Calculated properties

[PBEsol] InSbSe2Te, two-dimensional structure (remark: doubtful): ionization potential = 5.63 eV
[HSE06] GeS, sheet, on the lattice of GeSe: ionization potential = 5.41 eV
[MS2] GeSb2Te4, sheet, +1.5% biaxial strain in its plane (remark: doubtful): ionization potential = 4.71 eV
[PBE+SOC] InSbSTe2, two-dimensional structure (remark: doubtful): ionization potential = 5.56 eV
[PBE] CaSnO2, sheet, -1.6% biaxial strain in its plane: ionization potential = 3.79 eV
[PBEsol] CdPbO2, two-dimensional structure, biaxial in-plane strain ε = -1% (remark: doubtful): ionization potential = 4.00 eV
[PBE0@PBE] InTe, sheet: ionization potential = 6.18 eV
[PBE] Pb2SSe, sheet, +0.5% biaxial strain in its plane (remark: doubtful): ionization potential = 4.48 eV
[HSEsol] P2Se3 (diphosphorus triselenide), two-dimensional structure, +1% in-plane uniaxial strain perpendicular to the shortest lattice vector (remark: doubtful: the k-points may have missed a band edge, or a crossing of bands): ionization potential = 5.97 eV
[PBEsol] W3S4Se2, two-dimensional structure (remark: doubtful): ionization potential = 5.26 eV
[PBE+D3] Bi2Te3 (bismuth(III) telluride), two-dimensional structure, biaxial in-plane strain ε = -1%: ionization potential = 5.38 eV
[LDA] PtSSe, sheet, +1.5% biaxial strain in its plane: ionization potential = 6.08 eV
[LAK] ordered Hf0.5Zr0.5S2, two-dimensional structure: ionization potential = 6.83 eV
[HSE06] YSb3Te6, two-dimensional structure (remark: doubtful): ionization potential = 5.58 eV
[r²SCAN] MnBr2 (manganese dibromide), two-dimensional structure, cell parameters taken from MnCl2: ionization potential = 6.22 eV
[LDA] In2S3 (indium sulphide), two-dimensional structure: ionization potential = 6.90 eV
[PBEsol] ordered GaSe0.25S0.75, two-dimensional structure, εyy = +1.6%, other strain components zero, y in-plane and ⊥ shortest lattice vector (remark: doubtful): ionization potential = 6.11 eV
[PBEsol] ScBiSb2S6, two-dimensional structure (remark: doubtful): ionization potential = 6.14 eV
[PBE+D4] In4TeSe2S, two-dimensional structure (remark: doubtful): ionization potential = 5.50 eV
[PBE] Sn3PbO4, two-dimensional structure, -0.8% in-plane uniaxial strain perpendicular to the shortest lattice vector (remark: doubtful): ionization potential = 5.41 eV
[PBE] PbO (lead monoxide), two-dimensional structure, εyy = +6%, other strain components zero, y in-plane and ⊥ shortest lattice vector: ionization potential = 4.38 eV
[LDA] As2S3 (diarsenic trisulfide), two-dimensional structure: ionization potential = 5.54 eV
[PBE] ordered W0.5Mo0.5O3, two-dimensional structure, uniaxial strain εxx = +1%, x ∥ shortest lattice vector (remark: doubtful): ionization potential = 8.10 eV
[r²SCAN] PbSe, sheet: ionization potential = 4.63 eV
[PBEsol] Hf2Sn2TeS3Se4, sheet, +2% biaxial strain in its plane: ionization potential = 6.02 eV
[PBE] WMo2S6, two-dimensional structure, biaxial in-plane strain ε = +1.2%: ionization potential = 5.80 eV
[r²SCAN] CdPSe3, sheet, +1% biaxial strain in its plane (remark: doubtful): ionization potential = 5.97 eV
[HSE03] BiSbS3, two-dimensional structure (remark: doubtful): ionization potential = 6.32 eV
[r²SCAN+rVV10] Li3AlGa2S6, two-dimensional structure: ionization potential = 7.31 eV
[HSE06+D3(BJ)-ATM] InS (indium(II) sulfide), two-dimensional structure, +1.6% in-plane uniaxial strain perpendicular to the shortest lattice vector: ionization potential = 6.94 eV
[PBEsol] AsSbSeTe2, sheet: ionization potential = 4.94 eV
[WC] PdS2 (palladium disulfide), two-dimensional structure: ionization potential = 5.58 eV